Calculated properties

Q: What does rev-vdW-DF2//r2SCAN+rVV10 give for atomic H adsorbed on α-quartz SiO2(0001) with 9.7 geminal silanols per nm² (coverage 0.70 per nm²) (remark: the same calculation in r2SCAN+rVV10 missed its lab check)?
A: The adsorption energy (negative if bound) is -0.07 eV and the E$_{ad}$ referenced to 0.5 H$_2$ is 2.36 eV.